Calculated properties

- 2D NbOI2 (monolayer, NbOI2 prototype), at +4% strain along the metal-oxygen chain axis with the other axis held, uniform polarization reversal at fixed lattice, s is the path length over all atoms: r2SCAN+rVV10 (remark: not checked against measurements) relative energy at s = 0.08 Å 10.2 meV per 8-atom cell, relative energy at s = 0.17 Å 103.7 meV per 8-atom cell, relative energy at s = 0.26 Å 176.8 meV per 8-atom cell, relative energy at s = 0.4 Å 51.1 meV per 8-atom cell, relative energy at s = 0.51 Å 19.1 meV per 8-atom cell